First-principles data

compound & symmetry & case & functional & remark & result \\
\hline
vapor-phase conversion of Si(OCH$_{3}$)$_{4}$ and NH$_{2}$ into Si(OCH$_{2}$)(OCH$_{3}$)$_{3}$ and NH$_{3}$ by an abstraction mechanism & - & - & ωB97X-D3(BJ) & - & N–H internuclear separation for the new bond in the second-listed product 1.01 angstrom; MBO(N–H) for the new bond in the second product 1.00; Hirshfeld (stockholder) charge on the second product's N atom -0.33 e \\
a-InGaO (In:Ga = 3:1) & - & O atom (bonded to 4 In at 2.09 to 2.36 Å), pristine, quenched model 8 & LAK on r2SCAN geometries & such values missed their lab check; a learned potential made the glass & ¹⁷O C_Q -2.08 MHz \\
amorphous 5:1:3 indium-gallium-zinc oxide & - & In atom (neighbours O at 2.11, 2.12, 2.13, 2.14 and 2.21 Å; nearest metal In at 3.09 Å; 5.58 Å from the defect) at an O vacancy holding one H (charge 0; as H on metal; the missing O was bonded to 1 Ga and 2 Zn; nearest metals Zn at 1.6 Å, Zn at 2.0 Å, Ga at 2.3 Å, In at 3.1 Å and Ga at 3.4 Å) & DFT (r2SCAN) & not checked against measurements; a learned potential made the glass; it may ionize in a larger cell; this method's Ga and In couplings were 30 to 70% too small in two measured radicals; the isotropic part lacks core polarization; this form is never the stable one in HSE06 & Fermi contact term for ¹¹⁵In 327 MHz; smallest-magnitude principal value of the ¹¹⁵In hyperfine tensor 303 MHz; principal value of A(¹¹⁵In) with the second-largest magnitude 305 MHz; largest-magnitude principal value of the ¹¹⁵In hyperfine tensor 371 MHz \\
Nb monomer at a close-packed step on Ag(100) & - & - & DFT-PBEsol & the adatom is metastable, as it's lower once it enters or rearranges the surface & adatom energy at the step bottom relative to the terrace -0.602 eV \\
corundum (Al$_{2}$O$_{3}$) & - & C-C pair (C$_{O}$–C$_{O}$), charge 0, spin 1, about C1 symmetry, nucleus: C with 1 C at 1.43 Å and 3 Al at 1.94 to 2.06 Å, part of the defect and with the most spin & DD-PBE0 on HSE06 geometries & - & isotropic ¹³C hyperfine coupling constant 18.0 MHz; dipolar part of the ¹³C hyperfine interaction, (A∥ − A$_{iso}$)/2 -17.7 MHz; Voronoi spin population of the atom 0.707 electrons \\
As$_{2}$Se$_{3}$ & C2/m, monoclinic & interstitial Pd (Pd$_{i}$) & r2SCAN+rVV10 with HSE06 band edges & a lower state may be missing; such peaks were too low in GaN; this method missed its lab check on levels & PL band maximum ħω_max for radiative capture of a CBM electron in charge state +2 0.66 eV \\
BHBr$_{2}$ + SiH$_{4}$ → BH$_{2}$Br + SiH$_{3}$Br (gas-phase ligand exchange) & - & - & transition-state theory with Eckart tunneling on r2SCAN-D4//ωB97X-D3(BJ) & not checked against measurements & log10 k at 100 °C (high-pressure limit, k in cm³ molecule⁻¹ s⁻¹) -22.8; log10 k at 200 °C (high-pressure limit, k in cm³ molecule⁻¹ s⁻¹) -20.7; log10 k at 300 °C (high-pressure limit, k in cm³ molecule⁻¹ s⁻¹) -19.4; log10 k at 400 °C (high-pressure limit, k in cm³ molecule⁻¹ s⁻¹) -18.4 \\
HfSiO4 & I41/amd & Cu on Hf's site, charge +1, spin 2, about C1 symmetry, nucleus: O with 1 Si at 1.64 Å, 1 Cu at 1.93 Å and 1 Hf at 2.16 Å, 1.93 Å from the atom with the most spin & hybrid DFT (HSE06) & a lower, rearranged state exists & ¹⁷O A$_{iso}$ -14.1 MHz; ¹⁷O dipolar hyperfine coupling T (A∥ = a$_{iso}$ + 2T) -13.9 MHz; ¹⁷O quadrupolar coupling constant C$_{Q}$ 6.69 MHz; quadrupolar asymmetry parameter η$_{Q}$ 0.82; Voronoi spin population of the atom 0.315 electrons; atomic s spin population ρ$_{s}$ (PAW sphere) 0.009 electrons \\
α-quartz SiO$_{2}$ & P3$_{2}$21, trigonal & As-Zr pair (As$_{Si}$–Zr$_{Si}$), N↑ − N↓ equivalent to 0 μB at q = +1 and 1 μB at q = 0 & DD-r2SCAN & one charge is never the lowest (negative U) & (+/0) thermodynamic transition level above the valence band edge 6.14 eV; (+/0) thermodynamic transition level below the conduction band edge 4.44 eV \\
gas-phase conversion of Nb(CH$_{3}$)$_{3}$Cl$_{2}$ to Nb(HCOO)(CH$_{3}$)$_{3}$Cl via protonolysis by HCOOH with release of HCl & - & - & transition-state theory with Eckart tunneling on r2SCAN-D4//ωB97X-D3(BJ) & the same calculation in ωB97M-V missed its lab check on rates & log10 k at 100 °C (high-pressure limit, k in cm³ molecule⁻¹ s⁻¹) -15.1; log10 k at 200 °C (high-pressure limit, k in cm³ molecule⁻¹ s⁻¹) -15.1; log10 k at 300 °C (high-pressure limit, k in cm³ molecule⁻¹ s⁻¹) -15.0; log10 k at 400 °C (high-pressure limit, k in cm³ molecule⁻¹ s⁻¹) -14.9 \\
a-InGaO (In:Ga = 1:5) & - & O atom (bonded to 1 In and 2 Ga at 1.83 to 2.07 Å), pristine, quenched model 6 & r2SCAN with semicore states & such values missed their lab check; a learned potential made the glass & ¹⁷O C_Q 4.58 MHz \\
reaction Ru(Cp)* + O* → Ru(cyclo[CCHCHCHCH])* + OH* on Ru(10-11) & - & - & harmonic transition-state theory on r2SCAN+rVV10//rev-vdW-DF2 & the same calculation in rev-vdW-DF2 missed its lab check on barriers; an adsorbate's ring lies on the surface, and has nearly left its metal & log10 of the reverse rate coefficient in s⁻¹ per surface site at 300 °C, for unit coverages of the reacting species 2.8 \\